DFT results

amorphous In-Ga-Zn oxide (In:Ga:Zn = 1:3:6), Zn atom (bonded to 3 O at 1.85 to 1.93 Å), defect-free, quenched sample 2 by r2SCAN meta-GGA (remark: such values missed their lab check; a learned potential made the glass) → C_Q (e²qQ/h) of ⁶⁷Zn 55.3 MHz, electric field gradient asymmetry parameter 0.38
amorphous InGaZnO_x (In/Ga/Zn molar ratio 2/1/2), Zn atom (bonded to 4 O at 1.95 to 2.07 Å), quenched sample no. 3, free of defects by HSE06 on r2SCAN geometries (remark: such values missed their lab check; a learned potential made the glass) → C_Q (e²qQ/h) of ⁶⁷Zn 26.9 MHz
gallium zinc oxide (amorphous, 1 Ga per 5 Zn), Zn atom (bonded to 3 O and 1 H; to 4 O without the defect; 1.83 Å from the defect) at an O vacancy holding one H (charge +1; as H on metal; the missing O was bonded to 4 Zn; nearest metals Zn at 1.8 Å, Zn at 1.9 Å, Zn at 1.9 Å, Zn at 2.7 Å and Ga at 3.8 Å) by r2SCAN meta-GGA (remark: such values missed their lab check; a learned potential made the glass) → C_Q (e²qQ/h) of ⁶⁷Zn -21.2 MHz, electric field gradient asymmetry parameter 0.62
amorphous In-Ga-Zn oxide (In:Ga:Zn = 1:3:2), Zn atom (neighbours O at 1.90, 1.92, 1.93 and 2.14 Å; nearest metal Zn at 2.84 Å; 2.73 Å from the defect) at interstitial H (charge +1; as a hydroxyl; nearest metals Ga at 2.5 Å, Zn at 2.7 Å, In at 2.8 Å, Ga at 3.4 Å and Ga at 3.4 Å) by HSE06 on r2SCAN geometries (remark: such values missed their lab check; a learned potential made the glass) → C_Q (e²qQ/h) of ⁶⁷Zn 30.3 MHz, electric field gradient asymmetry parameter 0.62
indium zinc oxide (amorphous, 1 In per 1 Zn), Zn atom (bonded to 4 O; 3.41 Å from the defect) at an O vacancy (charge +2; the missing O was bonded to 3 In and 1 Zn; nearest metals Zn at 2.1 Å, In at 2.2 Å, In at 2.5 Å, In at 2.7 Å and Zn at 3.4 Å) by LAK on r2SCAN geometries (remark: such values missed their lab check; a learned potential made the glass) → C_Q (e²qQ/h) of ⁶⁷Zn 15.3 MHz
amorphous InGaZnO_x (In/Ga/Zn molar ratio 5/1/6), Zn atom (bonded to 4 O at 1.94 to 1.99 Å), quenched sample no. 2, free of defects by HSE06 on r2SCAN geometries (remark: such values missed their lab check; a learned potential made the glass) → C_Q (e²qQ/h) of ⁶⁷Zn 17.7 MHz
a-InGaZnO₄ obtained at a quenching rate of 3 K ps⁻¹, Zn atom (with a share of the trapped electrons; neighbours O at 1.97, 1.99 and 2.17 Å; nearest metal Ga at 2.66 Å; 1.49 Å from the defect) at an O vacancy (charge 0; the missing O was bonded to 1 Ga and 2 Zn; nearest metals Zn at 1.5 Å, Ga at 1.7 Å, Zn at 1.9 Å, Zn at 3.2 Å and Zn at 3.5 Å) by r2SCAN meta-GGA (remark: such values missed their lab check; a learned potential made the glass) → C_Q (e²qQ/h) of ⁶⁷Zn 13.6 MHz, electric field gradient asymmetry parameter 0.48
amorphous In-Zn oxide (In:Zn = 2:1), Zn atom (bonded to 5 O at 1.92 to 2.11 Å), defect-free, quenched sample 1 by r2SCAN meta-GGA (remark: such values missed their lab check; a learned potential made the glass) → C_Q (e²qQ/h) of ⁶⁷Zn -5.5 MHz, electric field gradient asymmetry parameter 0.40
amorphous In-Ga-Zn oxide (In:Ga:Zn = 1:1:4), Zn atom (bonded to 4 O; 1.72 Å from the defect) at an O vacancy (charge 0; the missing O was bonded to 2 Ga and 1 Zn; nearest metals Ga at 1.4 Å, Ga at 1.6 Å, Zn at 1.7 Å, Ga at 3.1 Å and Ga at 3.5 Å) by r2SCAN meta-GGA (remark: such values missed their lab check; a learned potential made the glass) → C_Q (e²qQ/h) of ⁶⁷Zn 13.3 MHz, electric field gradient asymmetry parameter 0.20
amorphous In-Zn oxide (In:Zn = 1:2), Zn atom (bonded to 4 O; 3.13 Å from the defect) at interstitial H (charge -1; as a hydroxyl; nearest metals Zn at 2.3 Å, Zn at 2.6 Å, Zn at 2.6 Å, Zn at 2.6 Å and Zn at 2.7 Å) by r2SCAN meta-GGA (remark: such values missed their lab check; a learned potential made the glass; it may ionize in a larger cell; metals trap two of the electrons, and in HSE06 such forms are almost never as stable as charge +1) → C_Q (e²qQ/h) of ⁶⁷Zn 27.2 MHz, electric field gradient asymmetry parameter 0.47
amorphous In-Ga-Zn oxide (In:Ga:Zn = 2:2:1), Zn atom (bonded to 4 O at 1.99 to 2.05 Å), defect-free, quenched sample 7 by r2SCAN meta-GGA (remark: such values missed their lab check; a learned potential made the glass) → C_Q (e²qQ/h) of ⁶⁷Zn 13.0 MHz, electric field gradient asymmetry parameter 0.89
gallium zinc oxide (amorphous, 1 Ga per 2 Zn), Zn atom (bonded to 4 O at 2.02 to 2.12 Å), quenched sample no. 1, free of defects by LAK on r2SCAN geometries (remark: such values missed their lab check; a learned potential made the glass) → C_Q (e²qQ/h) of ⁶⁷Zn -14.7 MHz
amorphous InGaZnO_x (In/Ga/Zn molar ratio 1/1/2), Zn atom (bonded to 4 O; 2.99 Å from the defect) at interstitial H (charge -1; as H on metal; nearest metals Zn at 1.7 Å, Zn at 1.7 Å, Ga at 2.5 Å, Zn at 3.0 Å and Ga at 3.2 Å) by LAK on r2SCAN geometries (remark: such values missed their lab check; a learned potential made the glass; usually not the lowest form at this charge) → C_Q (e²qQ/h) of ⁶⁷Zn 24.5 MHz
amorphous InGaZnO_x (In/Ga/Zn molar ratio 3/1/2), Zn atom (bonded to 5 O; 2.94 Å from the defect) at interstitial H (charge -1; as H on metal; nearest metals Ga at 1.8 Å, In at 1.8 Å, Zn at 2.9 Å, In at 3.0 Å and In at 3.3 Å) by r2SCAN meta-GGA (remark: such values missed their lab check; a learned potential made the glass; usually not the lowest form at this charge; the sign means little, as η is near 1) → C_Q (e²qQ/h) of ⁶⁷Zn 19.4 MHz, electric field gradient asymmetry parameter 0.96
indium zinc oxide (amorphous, 1 In per 3 Zn), Zn atom (bonded to 3 O; to 4 O without the defect; 1.48 Å from the defect) at an O vacancy holding one H (charge -1; as H on metal; the missing O was bonded to 1 In and 3 Zn; nearest metals Zn at 1.5 Å, Zn at 1.7 Å, Zn at 1.8 Å, Zn at 2.6 Å and Zn at 2.9 Å) by r2SCAN meta-GGA (remark: such values missed their lab check; a learned potential made the glass; metals trap two of the electrons, and in HSE06 such forms are almost never as stable as charge +1) → C_Q (e²qQ/h) of ⁶⁷Zn 14.1 MHz, electric field gradient asymmetry parameter 0.89
amorphous InGaZnO_x (In/Ga/Zn molar ratio 2/3/1), Zn atom (bonded to 4 O at 1.97 to 2.05 Å), quenched sample no. 2, free of defects by HSE06 on r2SCAN geometries (remark: such values missed their lab check; a learned potential made the glass) → C_Q (e²qQ/h) of ⁶⁷Zn -8.7 MHz
indium zinc oxide (amorphous, 1 In per 5 Zn), Zn atom (bonded to 4 O; to 5 O without the defect; 2.39 Å from the defect) at an O vacancy (charge 0; the missing O was bonded to 4 Zn; nearest metals Zn at 1.5 Å, Zn at 1.8 Å, Zn at 2.0 Å, Zn at 2.4 Å and Zn at 3.2 Å) by r2SCAN meta-GGA (remark: such values missed their lab check; a learned potential made the glass) → C_Q (e²qQ/h) of ⁶⁷Zn -18.6 MHz, electric field gradient asymmetry parameter 0.31
amorphous InGaZnO_x (In/Ga/Zn molar ratio 4/2/3), Zn atom (bonded to 4 O at 1.93 to 2.11 Å), quenched sample no. 6, free of defects by r2SCAN with semicore states (remark: such values missed their lab check; a learned potential made the glass) → C_Q (e²qQ/h) of ⁶⁷Zn 25.2 MHz
amorphous In-Ga-Zn oxide (In:Ga:Zn = 4:1:1), Zn atom (bonded to 4 O; 3.37 Å from the defect) at an O vacancy holding two H (charge +2; as one H on metal and a hydroxyl; the missing O was bonded to 2 In, 1 Ga and 1 Zn; nearest metals In at 1.6 Å, Ga at 2.4 Å, In at 2.5 Å, Zn at 2.8 Å and In at 3.7 Å) by r2SCAN meta-GGA (remark: such values missed their lab check; a learned potential made the glass; the sign means little, as η is near 1) → C_Q (e²qQ/h) of ⁶⁷Zn -24.1 MHz, electric field gradient asymmetry parameter 0.96
amorphous In-Ga-Zn oxide (In:Ga:Zn = 2:1:3), Zn atom (bonded to 3 O; to 4 O without the defect; 1.61 Å from the defect) at an O vacancy (charge 0; the missing O was bonded to 2 In and 2 Zn; nearest metals Zn at 1.6 Å, In at 1.7 Å, In at 2.4 Å, Zn at 2.4 Å and Zn at 3.7 Å) by r2SCAN meta-GGA (remark: such values missed their lab check; a learned potential made the glass) → C_Q (e²qQ/h) of ⁶⁷Zn -12.5 MHz, electric field gradient asymmetry parameter 0.70
amorphous InGaZnO_x (In/Ga/Zn molar ratio 5/1/3), Zn atom (bonded to 4 O at 1.90 to 2.09 Å), quenched sample no. 1, free of defects by LAK on r2SCAN geometries (remark: such values missed their lab check; a learned potential made the glass) → C_Q (e²qQ/h) of ⁶⁷Zn -28.8 MHz